DFT results

transition-state theory on PBEsol with r²SCAN+rVV10's prefactor predicts that one adsorbed H atom on an Rh(100) substrate (remark: the same calculation in r2SCAN+rVV10 missed its lab check on barriers; only a scale, as the barrier is under 3 kT) has a site-to-site jump frequency per path along the easiest direction at 25 °C of 1.8e+13 s⁻¹, a site-to-site jump frequency per path along the easiest direction at 100 °C of 1.6e+13 s⁻¹, a site-to-site jump frequency per path along the easiest direction at 250 °C of 1.5e+13 s⁻¹ and a site-to-site jump frequency per path along the easiest direction at 400 °C of 1.5e+13 s⁻¹.
transition-state theory on RPBE with r²SCAN+rVV10's prefactor predicts that an isolated Zn atom on Ru(0001) precovered with 1 ML of fcc-site H (remark: the same calculation in r2SCAN+rVV10 missed its lab check on barriers; it may desorb before it hops; only a scale, as the barrier is under 3 kT) has a site-to-site jump frequency per path along the easiest direction at 25 °C of 9.4e+11 s⁻¹, a site-to-site jump frequency per path along the easiest direction at 100 °C of 1.4e+12 s⁻¹, a site-to-site jump frequency per path along the easiest direction at 250 °C of 2.2e+12 s⁻¹ and a site-to-site jump frequency per path along the easiest direction at 400 °C of 2.9e+12 s⁻¹.
transition-state theory on PBEsol with r²SCAN+rVV10's prefactor gives one adsorbed Au atom on an Mo(211) substrate (remark: the same calculation in r2SCAN+rVV10 missed its lab check on barriers) a site-to-site jump frequency per path along the easiest direction at 25 °C of 5.8e+07 s⁻¹, a site-to-site jump frequency per path along the easiest direction at 100 °C of 4e+08 s⁻¹, a site-to-site jump frequency per path along the easiest direction at 250 °C of 3.6e+09 s⁻¹ and a site-to-site jump frequency per path along the easiest direction at 400 °C of 1.2e+10 s⁻¹.
transition-state theory on PBEsol with r²SCAN+rVV10's prefactor gives one adsorbed Rh atom on an Ag(111) substrate (remark: the same calculation in r2SCAN+rVV10 missed its lab check on barriers; only a scale, as the barrier is under 3 kT) a site-to-site jump frequency per path along the easiest direction at 25 °C of 2.7e+11 s⁻¹, a site-to-site jump frequency per path along the easiest direction at 100 °C of 4e+11 s⁻¹, a site-to-site jump frequency per path along the easiest direction at 250 °C of 6.2e+11 s⁻¹ and a site-to-site jump frequency per path along the easiest direction at 400 °C of 7.9e+11 s⁻¹.
transition-state theory on r²SCAN+rVV10 gives a single Na adatom on Si(111), with one H on each top Si atom (remark: this method missed its lab check on barriers; may depend on the cell and k-mesh) a site-to-site jump frequency per path along the easiest direction at 25 °C of 3.8e+09 s⁻¹, a site-to-site jump frequency per path along the easiest direction at 100 °C of 1.4e+10 s⁻¹ and a site-to-site jump frequency per path along the easiest direction at 250 °C of 6.5e+10 s⁻¹.
transition-state theory on r²SCAN+rVV10 predicts that an individual tantalum atom adsorbed on the (100) surface of copper under an equibiaxial compressive strain of 1.5% (remark: not checked against measurements; functionals disagree on its spin) has a site-to-site jump frequency per path along the easiest direction at 25 °C of 1.5 s⁻¹, a site-to-site jump frequency per path along the easiest direction at 100 °C of 420 s⁻¹, a site-to-site jump frequency per path along the easiest direction at 250 °C of 270000 s⁻¹ and a site-to-site jump frequency per path along the easiest direction at 400 °C of 9.7e+06 s⁻¹.